r2SCAN on r2SCAN+rVV10 geometries run on densified amorphous SiO2, reaction Si-O + NH3 → Si-NH2 + H-O of one molecule with one Si-O bond, mean over 3 typical bonds (remark: barely checked against measurements; the glass is a bond-switching model; probably about 0.2 eV too low, to judge by coupled cluster on molecules; at some sites the attacked bond doesn't fully break; at some sites a higher saddle may lie on the way) finished: transition-state energy relative to the gas-phase molecule and pristine glass = 2.64 eV
rev-vdW-DF2 on r2SCAN+rVV10 geometries run on amorphous GeSe, reaction Ge-Se + HF → Ge-F + H-Se of one molecule with one Ge-Se bond, at one 2.4 Å bond picked as typical, with the attacked Ge bonded to 4 Se, and the leaving Se to 2 Ge at an angle of 98° to the bond (remark: barely checked against measurements; a learned potential made the glass; probably about 0.2 eV too low, to judge by coupled cluster on molecules; the highest of 2 saddles) finished: transition-state energy relative to the gas-phase molecule and pristine glass = 1.05 eV, reaction barrier measured from the molecule's most stable state beside the bond = 1.17 eV
r2SCAN+rVV10 run on silicon (amorphous, hydrogenated, 10 at.% H, cell formula H₁₂Si₁₀₈), reaction Si-Si + H2S → Si-SH + H-Si of one molecule with one Si-Si bond, one site selected for a low TS, d(Si–Si) = 2.39 Å, neighbors: 4 Si (attacked atom), 4 Si (leaving atom), angles to the bond at the leaving atom = 94°, 120°, 124° (remark: barely checked against measurements; a learned potential made the glass; other bonds change too; some cells of the glass have a lower form; probably about 0.2 eV too low, to judge by coupled cluster on molecules) finished: transition-state energy relative to the gas-phase molecule and pristine glass = 0.79 eV
HSE06-D3(BJ)//r2SCAN+rVV10 with a ωB97M-V cluster correction run on Si(111) surface with each topmost Si atom bonded to one H atom, etch step (*Si)SiH2Cl + HF(g) + H2O(g) → *SiH + H2O(g) + SiH2ClF(g) (HF breaking the last Si-Si back bond, with H2O as the proton's relay), in-plane cell area of 1.15 nm² (remark: r2SCAN+rVV10 missed its lab check on barriers) finished: barrier height relative to the separated reactants = 0.51 eV
rev-vdW-DF2 on r2SCAN+rVV10 geometries run on porous organosilica glass (SiCOH) with Me/Si = 2/3 (simulation cell: Si₂₇C₁₈O₄₅H₅₄), reaction Si-O + H2S → Si-SH + H-O of one molecule with one Si-O bond, one bond chosen as representative, 1.63 Å long, coordination 3 O + 1 C at the attacked Si and 2 Si at the leaving O, angle at that O 143° (remark: barely checked against measurements; the glass is a bond-switching model; probably about 0.2 eV too low, to judge by coupled cluster on molecules) finished: transition-state energy relative to the gas-phase molecule and pristine glass = 1.90 eV, reaction barrier measured from the molecule's most stable state beside the bond = 2.24 eV
r2SCAN on r2SCAN+rVV10 geometries run on hydrogenated amorphous carbon (a-C:H) with 36% H (modelled as C96H54), reaction C=C + NH3 → C(NH2)-CH of one molecule with one C=C bond, at one 1.32 Å bond picked as typical, with the attacked C bonded to 3 C, and the double bond's other C to 3 C at angles of 116° and 126° to the bond (remark: barely checked against measurements; the glass is a bond-switching model; probably about 0.2 eV too low, to judge by coupled cluster on molecules) finished: transition-state energy relative to the gas-phase molecule and pristine glass = 3.36 eV, reaction barrier measured from the molecule's most stable state beside the bond = 3.56 eV
r2SCAN+rVV10 run on amorphous phase of Al₃O₃N, reaction Al-N + NH3 → Al-NH2 + H-N of one molecule with one Al-N bond, single typical site, bond length 1.91 Å, target Al coordination: 1 O and 3 N, leaving N coordination: 4 Al, angles to the bond at N: 87°, 113°, 114° (remark: barely checked against measurements; a learned potential made the glass; other bonds change too; probably about 0.2 eV too low, to judge by coupled cluster on molecules; the search is unsure in glasses with a metal; the attacked bond doesn't fully break) finished: transition-state energy relative to the gas-phase molecule and pristine glass = 3.35 eV
r2SCAN on r2SCAN+rVV10 geometries run on amorphous phase of Ta₃N₅, reaction Ta-N + H2 → Ta-H + H-N of one molecule with one Ta-N bond, for one 2.2 Å bond chosen for a low-energy transition state, attacked Ta bonded to 6 N, leaving N bonded to 4 Ta at 96°, 98° and 160° to that bond (remark: barely checked against measurements; a learned potential made the glass; probably about 0.2 eV too low, to judge by coupled cluster on molecules; the search is unsure in glasses with a metal; the attacked bond doesn't fully break) finished: transition-state energy relative to the gas-phase molecule and pristine glass = 0.96 eV, reaction barrier measured from the molecule's most stable state beside the bond = 0.37 eV